Calculated properties

At the DFT-PBEsol level, Cu4Zn2TiGeS8 (Pm) shows a formation enthalpy of -0.63 eV/atom.
At the DFT-r2SCAN level, the tetragonal Zn4NiZr5(110) surface (P4/mmm, #123) (slab thickness = 9.2 Å) shows a specific surface energy of 1.75 J/m2.
According to DFT-r2SCAN, Bi at the Te position (next to 3 Cd and 1 Hg) in monoclinic HgCd5Se4Te2 (Cm, #8) (1 in every 6 substituted) (remark: doubtful) has an energy of substitution of 1.89 eV.
According to DFT-r2SCAN, Y10Ga3As3 (P-62m) has a formation enthalpy of -0.98 eV/atom.
According to DFT-r2SCAN, the rhombohedral AuHfN(11-20) surface (R-3m, #166) (slab thickness = 10.5 Å) has an E_vac − E_VBM of 4.16 eV.
At the DFT-PBEsol level, the orthorhombic AlAu2Pd3(010) surface (Cmmm, #65) (slab thickness = 6.2 Å) shows a mean density of states in a window of roughly ±0.2 eV centred on EF of 0.319 states/eV per atom.
At the mBJ level, Bi at the S position in zinc-blende BeS (F-43m, #216) (1 in every 27 substituted) shows a total spin moment per cell of 1 Bohr magnetons and a maximum local spin moment of 0.507 Bohr magnetons.
At the DFT-r2SCAN level, hexagonal In3Ti3Sc (P63/m, #176) shows a mean density of states in a window of roughly ±0.4 eV centred on EF of 0.931 states/eV per atom.
According to HSE12, the hexagonal Fe3RuTa2(10-10) surface (P63/mmc, #194) (slab thickness = 4.1 Å) has a mean density of states in a window of roughly ±0.2 eV centred on EF of 0.340 states/eV per atom, a DOS spin polarization near EF of 28.55 % and a maximum local spin moment of 3.443 Bohr magnetons.
According to MACE-MPA-0 (machine-learned potential), rhombohedral Ca3Ba3AsP5 (R3, #146) has a bulk modulus B0 of 45 GPa.
At the DFT-PBEsol level, a (10-10) film of ZnHf2C (thickness ≈ 8 Å, indices referred to the ordered cell, Sn substituted for the outermost Zn) (remark: doubtful) shows a mean density of states in a window of roughly ±0.2 eV centred on EF of 0.519 states/eV per atom.
According to DFT-r2SCAN, Ge at the Si position in tetragonal InLa2Si2 (P4/mbm, #127) (1 in every 12 substituted) has a lattice parameter along the a axis of 7.557 Å, a c of 4.485 Å, a mean separation between the doped site and its nearest neighbour (NN) of 2.425 Å and a ΔV/V (per-atom volumes) of 0.301 %.